First-principles data

Within HSE06, on the structure from r²SCAN, CaB2C2 (space group I4/mcm) is found to have an electronic permittivity in HSE06 of 10.68.

Within r²SCAN+rVV10, RbAu (space group Cmcm) is found to have an electron effective mass of 0.21 m_e.

Sn2In2Sc (space group Cmmm) (wavelength: 300, thickness: 10) was studied in PBE, where its chroma C* equals 3, its share of sunlight that a flat surface absorbs equals 23 %, its transmittance of daylight through a film 10 nm thick equals 16 %, its width of the hyperbolic range of photon energy equals 0.00 eV and its contrast of the reflectance between polarisations at 300 nm equals 5 points.

Within r²SCAN, Be2Ir3Si (space group P-3m1) is found to have a density of 15.01 g/cm³, an energy above competing phases of -26 meV/atom, a cohesive energy of 6.36 eV/atom and a states at Fermi level of 0.14 per eV per atom.

CuS (copper(II) sulphide) (space group F-43m) was studied in PBEsol with the coupling to phonons, where its Sommerfeld coefficient γ equals 5.93 mJ/(mol K²).

ZnNaP (space group P4/nmm) was studied in a fit to the RPA's screening (on r²SCAN's bands), where its inverse range of the screening equals 1.20 Å⁻¹.

Mg2NbN3 (space group Cm) was studied in r²SCAN, of the electrons alone, at long wavelengths, where its refractive index equals 2.743 and its birefringence equals 0.477.

Within DD-RSH-CAM with spin-orbit coupling, ordered NaI0.75Br0.25 (space group Pm-3m) is found to have a calculated band gap of 6.1 eV.

Hf4Sn3B4 (space group P-6m2) was studied in r²SCAN, where its magnetic moment equals 0.0 μB/atom.

Within rev-vdW-DF2, RbNaZn2P2 (space group Pmma) is found to have a density of 3.53 g/cm³ and an energy above competing phases of 39 meV/atom.

Within r²SCAN+rVV10, LuLi3F6 (space group C2) is found to have a static dielectric constant of 8.

TiGeO4 (space group P21212) was studied in r²SCAN, where its largest coupling of a longitudinal thickness vibration equals 0.5 %, its largest longitudinal piezoelectric strain coefficient equals 3.3 pC/N, its largest longitudinal piezoelectric stress coefficient equals 0.69 C/m², its largest transverse coefficient e31,f of a clamped film equals 1.14 C/m², its largest longitudinal piezoelectric voltage coefficient equals 12.3 mV m/N and its largest harvesting figure e31,f²/ε equals 4.7 GPa.

Within r²SCAN, Be2Pt2LaC (space group I4/mmm) is found to have a resistivity at 300 K of 8 μΩ cm.

ZrCu4Ag (space group F-43m) was studied in PBEsol, where its coherence length without defects equals 339 nm, its product of λ and the phonons' mean square energy equals 159 meV², its spread of the superconducting gap over the Fermi surface equals 47 %, its London penetration depth without defects equals 59 nm and its logarithmic mean energy of the phonons that couple equals 16.5 meV.

ScPd3Ag (space group Cm) was studied in PBEsol, where its magnetic moment equals 0.0 μB/atom.

Within PBEsol, Sm3Er3Tl2 (space group Im-3m) is found to have a mean linear thermal expansion at 300 K in the full quasi-harmonic approximation by PBEsol of 15.0 10⁻⁶/K and a share of the other modes' expansion at 300 K that stiffening modes cancel, by PBEsol of 0.0 %.

Within PBE, YRuRhB2 (space group Fdd2) is found to have a density of 7.25 g/cm³, an energy above competing phases of 8 meV/atom, a cohesive energy of 6.48 eV/atom and a states at Fermi level of 0.27 per eV per atom.

Within HSE06, CuYSe2 (space group P3m1) is found to have a formation energy of -1.5 eV/atom.

Within r²SCAN, Ga2MgY2 (space group P4/mbm) is found to have a transmittance of daylight through a film 10 nm thick of 30 %.

zincblende beryllium monoxide (carriers: holes) was studied in full matrix elements in PBEsol, on HSE06's bands, where its hole mobility from full matrix elements equals 75 cm²/(V s).

Within HSE06, Na2Zn2AsP (space group P-6m2) is found to have a calculated band gap of 1.4 eV.

Within HSE06, HgNa2O2 (space group I4/mmm) is found to have a calculated band gap of 2.9 eV.

SnPbCs2Br6 (space group Fm-3m) was studied in HSE06, where its calculated least direct gap equals 1.39 eV.

Within an optimally tuned hybrid with spin-orbit coupling, α-titanium nitride bromide is found to have a calculated band gap of 2.3 eV.